Task: estimate the rSCAN result for B2 rhodium aluminide [Pm-3m, no. 221].
Answer: density of states within about 0.2 eV of the Fermi energy 0.258 states/eV per atom and avg. Fermi velocity vF 5.985 10⁵ m/s

Q: What does revTPSS give for Sc3CoBC3 [Cm]?
A: The density of states within about 0.2 eV of the Fermi energy is 0.434 states/eV per atom.

Task: estimate the GGA-PBEsol result for Al2ScF9 [P4/mmm, no. 123] (using the GaAl2F9 cell parameters) (remark: doubtful).
Answer: theoretical minimum direct band gap 6.909 eV

Task: estimate the r²SCAN result for TaBaPO2 [P4/mmm, no. 123].
Answer: elastic stiffness c33 273.2 GPa, elastic stiffness c44 63.51 GPa, Hill-averaged Poisson ratio 0.249, speed of sound (longitudinal, polycrystalline) 5.928 km/s, S-wave velocity of the polycrystalline material 3.425 km/s and θD from elastic constants 438.6 K

Task: estimate the r²SCAN result for Sn2AgPt [P-3m1, no. 164] (using the PtCuSn2 cell parameters).
Answer: density of states within about 0.2 eV of the Fermi energy 0.377 states/eV per atom and avg. Fermi velocity vF 8.853 10⁵ m/s

Task: estimate the GGA-PBE result for Ni2V3Si3 [Cmcm, no. 63].
Answer: largest on-site spin moment 0.000 μ_B

Q: What does GGA-PBE give for ordered Hf0.25Zr0.75N [P-3m1, no. 164] (P-3m1 ordering, 25% unlike pairs)?
A: The theoretical band gap Eg is 0.00 eV.

Task: estimate the PW91 result for a nanosheet of lanthanum diiodide.
Answer: theoretical band gap Eg 0.00 eV

Task: estimate the MS2 result for ordered Sn0.25Si0.75O2 [Immm, no. 71].
Answer: harmonic mean of the directional hole effective masses 1.411 m₀

Q: What does revPBE+D3(BJ) give for ordered In0.2Ga0.8P [I-4m2, no. 119]?
A: The average volume per atom is 20.9 A^3/atom.

Q: What does GGA-PBEsol give for ZrCu [R-3m, no. 166]?
A: The ΔHf is 0.19 eV per atom.

Task: estimate the SevenNet-l3i5 (machine-learned potential) result for galaxite (manganese(II) aluminate) (remark: not the ground state).
Answer: average volume per atom 10.2 A^3/atom

Q: What does PBE0 give for Ca2SrF6 [I4/mmm, no. 139] (+2% biaxial strain parallel to (001))?
A: The theoretical minimum direct band gap is 9.623 eV.

Task: estimate the GGA-PBEsol result for VNbHf2O8 [Cmm2, no. 35].
Answer: largest on-site spin moment 1.675 μ_B

Task: estimate the LDA result for W3NbS7Se [P3m1, no. 156].
Answer: density of states within about 0.4 eV of the Fermi energy 0.209 states/eV per atom

Task: estimate the GGA-PBEsol result for SnGe4Si7 [Cm, no. 8].
Answer: Hill shear modulus 50.70 GPa, VRH Young's modulus 125.2 GPa, Hill-averaged Poisson ratio 0.235, HV (empirical estimate) 7.656 GPa, speed of sound (longitudinal, polycrystalline) 6.181 km/s and S-wave velocity of the polycrystalline material 3.639 km/s

Q: What does SevenNet-0 (machine-learned potential) give for Co5Ru [P2/m, no. 10] (uniaxial strain ε = -0.5% along [010])?
A: The average volume per atom is 11.3 A^3/atom.

Task: estimate the Stillinger-Weber (force field) result for ordered Hg0.25Zn0.75Se [P3m1, no. 156].
Answer: incompressibility 62 GPa

Q: What does GGA-PBE give for NbZr2Hf2N5 [I4/mmm, no. 139] (at p = 10 GPa)?
A: The dilatation ΔV/V is -3.436 %.

Q: What does RPBE+D3 give for BiSb3SeTe5 [R3m] (remark: doubtful: it includes the strain energy of another functional's geometry)?
A: The ΔHf is -0.17 eV per atom.

Task: estimate the rev-vdW-DF2 result for SnCdS2 [P4mm, no. 99].
Answer: average volume per atom 24.4 A^3/atom

Task: estimate the GGA-PBEsol result for NiHfSi2 [Pmn21, no. 31] (+2.25% biaxial strain parallel to (001)).
Answer: lattice parameter a 3.917 Å, unit-cell parameter b 5.742 Å, cell parameter along the c axis 5.041 Å, ρ_calc 8.594 g/cc, mean nearest-neighbour distance 2.468 Å and shortest Ni–X distance (X in the first shell) 2.400 Å

Task: estimate the GGA-PBEsol result for LaKC2O6 [Cm, no. 8] (-1.5% biaxial strain parallel to (001)).
Answer: lattice parameter a 6.270 Å, unit-cell parameter b 5.103 Å, cell parameter along the c axis 8.449 Å, ρ_calc 3.762 g/cc, mean nearest-neighbour distance 1.541 Å and shortest C–X distance (X in the first shell) 1.251 Å

Task: estimate the MACE-MPA-0 (machine-learned potential) result for SnInHgAu2 [P-6m2, no. 187].
Answer: lowest optical phonon frequency at Γ (imaginary shown as negative) 20.74 cm⁻¹